{"formula": "Mo(100) surface carrying 15.2 adsorbed fluorine atoms per nm², with no termination before adsorption", "case": "reaction 1/2 F2(g) → F(surface), 0.79 nm² supercell", "xc": "r2SCAN+rVV10", "remark": "this method missed its lab check; r2SCAN+rVV10's magnetism here may be an artefact", "avg. reaction energy, zero to current coverage [eV]": -4.24, "interval-averaged reaction energy (coverage from 10.1/nm² to the current coverage) [eV]": -3.63}